First-principles data

| Compound | Space group | System | Functional | Remark | Result |
|---|---|---|---|---|---|
| β-Si3N4 | P63/m | Ti on Si's site next to a vacancy of N, charge -3, spin 1, on the N site with 3 Si at a mean 1.74 Å, about Cs symmetry, nucleus: Ti with 3 N at 2.02 to 2.11 Å and 2 Si at 2.48 Å, part of the defect and with the most spin | PBEsol on HSE06 geometries | transition-metal guests' couplings missed their lab check; the ground state is unsure; the orbital term is left out, and may be large | dipolar hyperfine constant T for ⁴⁷Ti (A∥ = a_iso + 2T) -4.26 MHz |
| amorphous In-Ga-Zn oxide (In:Ga:Zn = 2:2:1) | - | In atom (bonded to 6 O; 3.24 Å from the defect) at interstitial H (charge +1; as a hydroxyl; nearest metals Ga at 2.5 Å, Ga at 2.5 Å, In at 2.6 Å, Ga at 2.7 Å and In at 3.1 Å) | r2SCAN | such values missed their lab check, which had only other elements; a learned potential made the glass | nuclear quadrupole interaction constant C_Q(¹¹⁵In) -234 MHz; electric-field-gradient (EFG) asymmetry η 0.51 |
| the gas-phase reaction Al(CH3CH(CH2)CH3)2(acac) → Al(CH3CH(CH2)CH3)(acac) + CH3CH(CH2)CH3 | - | acac: acetylacetonate | a collision-limit estimate on ωB97M(2)//PBE0-D3(BJ) with Lindemann falloff | not checked against measurements | upper-limit log10 k (k in s⁻¹) at 300 °C with 100 Pa of N2 as bath gas -8.2 |
| 4H-SiC | P63mc | Mo_i center, with the pure elements as reservoirs | HSE06 | a lower state may be missing; a hybrid suits this metal reservoir poorly; not checked against measurements | defect formation energy at mid-gap 7.97 eV; stable charge state q at midgap EF 1 e; E_f(q = +3, EF = E_VBM) 5.21 eV; E_f(q = +2, EF = E_VBM) 5.53 eV; E_f(q = +1, EF = E_VBM) 6.40 eV; E_f(q = 0, EF = E_VBM) 8.29 eV |
| V_O filled by two H in amorphous In-Ga-Zn-O, In:Ga:Zn = 3:1:2 | - | - | DD-PBE0 | a learned potential made the glass; not checked against measurements | reaction energy per H for filling the vacancy with H from H2(g), standard deviation over sites (q = 0 empty, q = 0 filled, EF at CBM) 0.26 eV; reaction energy per H for filling the vacancy with H from H2(g), standard deviation over sites (q = +2 empty, q = 0 filled, EF at CBM) 0.24 eV |
| bare, unpassivated (10-10) GaN | - | N atom (in C2H6N; bonded to 2 C, and to Ga of the surface) of the adsorbed product of the step SiMe3(NMe2) → SiMe3* + NMe2*, coverage 1.01 per nm² | r2SCAN ΔSCF on r2SCAN+rVV10 geometries | its lab check passed, but had no case like this; the product may have lower forms | N 1s XPS peak position on a binding-energy scale zeroed at the adsorbate-free surface's vacuum level and calibrated with one measured line 402.27 eV; N 1s CLS relative to the substrate component 0.48 eV; initial-state contribution to the N 1s core-level shift relative to the substrate peak -0.66 eV; N 1s final-state shift vs. the substrate line 1.14 eV |
| methylated a-SiO2 (SiOCH model) with 2.8 Si-CH3 and 1.4 OH per nm² | - | reaction aniline → NHPh* + H* (by N-H scission, opening one of the surface's Si-O bonds), 1.45 nm² cell | HSE06-D3(BJ)//r2SCAN+rVV10 | not checked against measurements; one patch of a glass that a learned potential made; the slab may have a lower form | adsorbed-product state energy with respect to the isolated reactants -0.63 eV |
| ZrO2 in the monoclinic P21/c phase with cation-site fractions of 6.25% Y and 3.12% Si and a compensating O-site vacancy fraction of 1.56% | - | stress-free, one quasi-random Zr29Y2SiO63 cell | LDA | not checked against measurements | ε∞ (mean) 5.12 |